compound	space group	functional	remark	onset of direct absorption at 1 per μm [eV]	computed onset above band gap [eV]	onset of direct absorption at 10 per μm [eV]	direct absorption at 589 nm [per μm]	efficiency of an ideal solar cell 0.5 μm thick by direct absorption [%]
SnAlBrCl4	C2/m, No. 12	r²SCAN+rVV10 shifted to the HSE06 gap	-	4.28	0.05	4.33	0.00	0.0
K3Mn2Br2F5	I4/mmm	r²SCAN+U shifted to the HSE06 gap	-	5.82	0.60	7.05	0.00	0.0
In2MgS4	I-42m, No. 121	r²SCAN+rVV10 shifted to the HSE06 gap	-	2.83	0.04	3.92	0.00	6.5
TiPbO3	Cc, No. 9	r²SCAN shifted to the HSE06 gap	-	3.69	0.08	3.98	0.00	0.6
fergusonite NbTbO4	-	r²SCAN shifted to the HSE06 gap	4f levels left out	5.38	0.14	5.69	0.00	0.0
LaK3P2S8	P21/c, No. 14	r²SCAN+rVV10 shifted to the HSE06 gap	-	3.80	0.34	4.36	0.00	0.5
MgS2O6·6H2O	P-1	r²SCAN+rVV10 shifted to the HSE06 gap	-	7.38	0.08	7.42	0.00	0.0
HgSb2F12	P-1, No. 2	r²SCAN+rVV10 shifted to the HSE06 gap	-	5.63	0.39	6.50	0.00	0.0
GdO2H	P21/m, No. 11	r²SCAN shifted to the HSE06 gap	-	5.97	0.47	6.20	0.00	0.0
CuGeO3	Pbam, No. 55	r²SCAN shifted to the HSE06 gap	-	4.13	0.11	4.36	0.00	0.0
PdMgLa2O6	P21/c, No. 14	r²SCAN shifted to the HSE06 gap	-	3.63	0.20	3.90	0.00	0.9
GaNiBO4	Cmcm, No. 63	r²SCAN+U shifted to the HSE06 gap	-	5.31	0.72	5.62	0.00	0.0
HgEuBr2	R-3m, No. 166	r²SCAN+rVV10 shifted to the HSE06 gap	-	3.15	0.00	3.21	0.00	3.1
CuRb2Cl4	P4/mmm, No. 123	r²SCAN+rVV10 shifted to the HSE06 gap	-	3.00	0.04	3.00	0.00	1.7
HoCrBr6	C2	r²SCAN+U+rVV10 shifted to the HSE06 gap	4f levels left out	3.28	0.26	3.41	0.00	2.2
AlGd3O6	Cmc21, No. 36	r²SCAN shifted to the HSE06 gap	-	6.06	0.24	6.39	0.00	0.0
UFr2F7	C2/c, No. 15	r²SCAN+U shifted to the HSE06 gap	-	5.23	1.75	5.80	0.00	0.1
ScRbCl4	Pbcn, No. 60	r²SCAN+rVV10 shifted to the HSE06 gap	-	5.70	0.10	5.77	0.00	0.0
VZnO3	P-1, No. 2	r²SCAN+U shifted to the HSE06 gap	-	3.15	0.13	3.55	0.00	2.6
CaGe3Cl8	Cm, No. 8	r²SCAN+rVV10 shifted to the HSE06 gap	-	3.03	0.04	3.06	0.00	4.1
C13H21ClO4	P-1	r²SCAN+rVV10 shifted to the HSE06 gap	-	5.65	0.13	6.37	0.00	0.0
K2Co3O6	C2	r²SCAN+U shifted to the HSE06 gap	-	2.88	0.05	3.06	0.00	5.8
RbMgH2F	P4/mmm	r²SCAN shifted to the HSE06 gap	-	5.13	1.29	5.99	0.00	0.0
EuB2H6	C2/m, No. 12	r²SCAN shifted to the HSE06 gap	-	2.94	0.15	3.58	0.00	5.0
C8H17ClF2N3O2P	P-1	r²SCAN+rVV10 shifted to the HSE06 gap	-	5.35	0.01	6.54	0.00	0.0
HfCaO3	R-3, No. 148	r²SCAN shifted to the HSE06 gap	-	6.84	0.16	6.95	0.00	0.0
Nb2CoCa3O9	P21/c, No. 14	r²SCAN+U shifted to the HSE06 gap	-	3.90	0.22	4.30	0.00	0.1
Cs3SrMn2Cl9	P-3m1	r²SCAN+U+rVV10 shifted to the HSE06 gap	-	5.86	0.04	6.17	0.00	0.0
Rh2CoGeO6	R3, No. 146	r²SCAN+U shifted to the HSE06 gap	-	3.16	0.15	3.30	0.00	3.0
SnFe2Cl6	C2/m, No. 12	r²SCAN+U shifted to the HSE06 gap	-	3.36	0.09	4.15	0.00	1.8
V2F7	C2/c	r²SCAN+U shifted to the HSE06 gap	-	3.04	0.02	3.06	0.00	2.1
MgCa2SrF8	P2/m, No. 10	r²SCAN shifted to the HSE06 gap	-	9.12	0.26	9.82	0.00	0.0